1. monoclinic ordered Mg0.5Cd0.5Te0.25S0.75 in Cm, #8: PBEsol atomic volume 25.9 Å³/atom
2. RhSn2, slab model of the (101) surface, thickness ~11 Å, Pb replacing the outermost Sn atoms: HSE06 calculated bandgap 0.00 eV
3. monoclinic Sn3PtS4Se4 in Pm, #6: r2SCAN+D3(BJ) cell parameter a 6.416 Å, lattice parameter b 3.714 Å, lattice constant c 11.95 Å
4. hexagonal YCuAl in P-62m, #189, neutral V(Cu) (next to 3 Al and 6 Y), 27-atom supercell, referenced to the pure elements: r2SCAN+rVV10 E_f 1.02 eV
5. minium (Pb3O4), Ag(Pb) (3-fold site), substituted fraction x = 1/12: N12 total spin moment per cell 1 Bohr magnetons, maximum spin magnetic moment on a single atom 0.341 Bohr magnetons
6. (100) tetragonal Ir8Pt surface in I4/mmm, #139, slab thickness = 16.3 Å: r2SCAN+rVV10 average DOS within approximately ±0.2 eV of the Fermi level 1.147 states/eV per atom
7. Cr2Pd2C, slab model of the (10-11) surface, thickness: approx. 7 Å, indexing: ordered cell, substitution: Fe for outermost Cr: r²SCAN net magnetic moment μ 0.97 μ_B/atom
8. Au2AgCuIn in R3m, (11-20) surface, 4.5 Å film: PBEsol calculated bandgap 0.00 eV